Compound & Symmetry & Method & Remark & Formation energy [eV/atom] \\
\hline
Na$_2$GeS$_3$ & P2$_1$/c & r2SCAN meta-GGA & - & -1.02 \\
Ca$_2$BiSbO$_7$ & Imma & SevenNet-0 (machine-learned potential) & - & -1.94 \\
Bi$_4$SeTe$_5$ & C2/m & DFT-LDA & doubtful: it includes the strain energy of another functional's geometry & -0.14 \\
K$_2$TeS$_3$ & P2$_1$/c & HSE06 hybrid DFT & doubtful: it includes the strain energy of another functional's geometry & -0.80 \\
NaMg2AlSeS3 & Cm & HSE06 hybrid DFT & - & -1.39 \\
Sc$_3$Ga$_2$N$_5$ & Immm & DFT (PBEsol) & - & -1.24 \\
Ta$_2$Mo$_3$CrN$_6$ & C2/m & r2SCAN meta-GGA & - & -0.70 \\
Mg$_9$Si$_5$ & P6$_3$/m & DFT-LDA & - & -0.14 \\
HfSn$_2$S$_3$Se$_3$ & R3 & DFT-LDA & doubtful: it includes the strain energy of another functional's geometry & -0.71 \\
Sc$_6$As$_2$Se$_3$S & C2 & DFT (PBEsol) & - & -1.69 \\
Fe$_8$Al$_3$ & R$\bar{3}$m & SevenNet-l3i5 (machine-learned potential) & - & -0.26 \\
AgAu$_2$Sn & Cmc2$_1$ & HSE06 hybrid DFT & - & -0.01 \\